DFT results

[rev-vdW-DF2] the reaction HCHO* → CH2* + O* on Ru(0001): breaking C-O bond distance at the TS = 2.03 Å, ν_imag of the transition state (magnitude, slab frozen) = 439 1/cm, net atomic Bader charges summed over the adsorbate in the transition state = -0.83 e, ZPE difference between transition state and initial state = -0.08 eV
[rev-vdW-DF2] reaction CO* → C* + O* on Rh(111) precovered with 4.0 CHC per nm², 1.01 nm² surface supercell (remark: the barrier may be too high, as the path starts above the reactants' lowest state; the surface itself rearranges; the layer rearranges into a higher form than its reference, and a lower one may exist): breaking C-O bond distance at the TS = 1.97 Å, ν_imag of the transition state (magnitude, slab frozen) = 389 1/cm, net atomic Bader charges summed over the adsorbate in the transition state = -0.94 e, ZPE difference between transition state and initial state = -0.05 eV
[rev-vdW-DF2] the reaction CO2* → CO* + O* on Mo(110) precovered with 10.7 O per nm², 1.12 nm² cell (remark: the layer has a lower arrangement that the search missed): breaking C-O bond distance at the TS = 1.56 Å, ν_imag of the transition state (magnitude, slab frozen) = 351 1/cm, net atomic Bader charges summed over the adsorbate in the transition state = -1.05 e, ZPE difference between transition state and initial state = -0.03 eV
[rev-vdW-DF2] O loss from CH3NC(CH3)(O)NCH3* to give Me-amd* + O* on the Ir(111) facet, Me-amd: N,N'-dimethylacetamidinate: breaking C-O bond distance at the TS = 1.80 Å, ν_imag of the transition state (magnitude, slab frozen) = 438 1/cm, net atomic Bader charges summed over the adsorbate in the transition state = -0.74 e, ZPE difference between transition state and initial state = -0.01 eV
[rev-vdW-DF2] the reaction CH3C(CH3)(O)N* → CH3C(CH3)N* + O* on Cu(111): breaking C-O bond distance at the TS = 1.86 Å, ν_imag of the transition state (magnitude, slab frozen) = 395 1/cm, net atomic Bader charges summed over the adsorbate in the transition state = -1.30 e, ZPE difference between transition state and initial state = -0.04 eV